Simulation summary

LiSrAs (space group Pnma), (010) surface, 6.7 Å film by PBEsol → electron affinity (EA) 2.2 eV
Ti2MoWGe4Si4 (space group C222) by HISS → D(E) averaged from about 0.4 eV below to about 0.4 eV above EF 0.194 states/eV per atom
MnFeGe (space group Pmmn, no. 59) by LDA → magnetization M 1.6 μB/atom
Cd2Al3InO8 (space group R-3m, no. 166) by r²SCAN → transverse sound velocity vt of the polycrystalline aggregate 3.457 km/s, Debye temperature derived from elastic moduli 515.1 K